According to GFN1-xTB (tight binding), ordered Al0.25Ga0.75P (space group P-43m) has an excess enthalpy over a mechanical mixture of F-43m GaP and F-43m AlP of -34.48 meV/atom.